Calculated properties

Y2AgAl8 in P4/mmm | r²SCAN | bulk elastic modulus: 80 GPa
Nd$_{2}$Te$_{4}$O$_{11}$ in C2/c | r²SCAN | conduction-band density-of-states effective mass: 3.8 m₀ | electron effective density of states (Nc) at 300 K: 1.9e+20 per cm³ | energy of the next conduction band above the lowest one: 0.02 eV | m$_{h}$: 2.1 m₀ | valence-band density-of-states effective mass: 2.2 m₀ | valence-band effective DOS at 300 K: 8.5e+19 per cm³
MoB$_{2}$O$_{6}$ in C2 | r²SCAN | energy above hull (E$_{hull}$): 71 meV atom⁻¹ | atomisation energy per atom: 6.16 eV per atom | calculated density: 3.65 g/cm³
Ba$_{2}$ZnO$_{3}$ in C2/c | r2SCAN shifted to the HSE06 gap | long-wavelength refractive index: 1.95 | ε$_{∞}$: 3.79 | index of refraction at 589 nm: 1.99 | long-wavelength Δn: 0.042 | birefringence at 589 nm: 0.046 | Abbe no.: 32